First-principles data

α-cristobalite SiO2(101) with 4.9 single silanols per nm², etch step (*NH)SiF3 + HCl(g) → *NH2 + SiClF3(g) (HCl breaking the last Si-N back bond), 1.63 nm² cell | HSE06-D3(BJ)//r2SCAN+rVV10 (remark: r2SCAN+rVV10 missed its lab check on barriers; a higher saddle may lie on the way; the reference surface relaxed to a lower form; the saddle covers only a later part of the step) | reaction barrier measured from the adsorbed initial state: 0.25 eV | TS energy relative to isolated reactants: -0.16 eV | effective activation energy E_a,eff (largest rise from any state to any subsequent state, desorption included): 0.45 eV